Simulation summary

[DFT (PBEsol)] (010)-oriented ordered Mg0.25Cd0.5Zn0.25S surface in Cm, 6.0 Å film: surface energy = 0.5 J/m²
[rev-vdW-DF2] LaPd2Sb2 in P4/nmm, (100) surface, 7.0 Å film (remark: doubtful: it includes the strain energy of another functional's geometry): surface energy = 0.9 J/m²
[DFT (PBE)] (001)-oriented orthorhombic NiGe surface in Pnma, 11.5 Å film (remark: doubtful: it includes the strain energy of another functional's geometry): surface energy = 1.4 J/m²
[PET-OMAD-S (machine-learned potential)] TaW in Cmme, (110) surface, 7.9 Å film: surface energy = 3.3 J/m²
[DFT (LDA)] (111)-oriented K2PdCl6 surface in Fm-3m, 23.0 Å film (remark: doubtful: it includes the strain energy of another functional's geometry): surface energy = 0.1 J/m²
[PET-MAD-S 1.6 (machine-learned potential)] Ru in Fm-3m, (110) surface, 8.0 Å film: surface energy = 3.0 J/m²
[DFT (r2SCAN)] (100)-oriented ordered TiSi0.5Ge1.5 surface in C2, 6.4 Å film (remark: doubtful: it includes the strain energy of another functional's geometry): surface energy = 1.6 J/m²
[DFT (PBE)] Al3InP2Sb2 in Cm, (010) surface, 4.2 Å film: surface energy = 0.5 J/m²
[DFT (PBEsol)] (11-20)-oriented TiSiC2 surface in P3m1, 8.1 Å film: surface energy = 2.1 J/m²
[DFT (PBE)] (11-20)-oriented WC-type NbN surface, 5.9 Å film (remark: doubtful: it includes the strain energy of another functional's geometry): surface energy = 2.8 J/m²
[DFT (r2SCAN)] α-AgGaO2 in R-3m, (10-10) surface, 4.3 Å film (remark: doubtful: it includes the strain energy of another functional's geometry): surface energy = 2.1 J/m²
[DFT (PBE)] (001)-oriented ReSTe surface in F-43m, 15.2 Å film: surface energy = 0.5 J/m²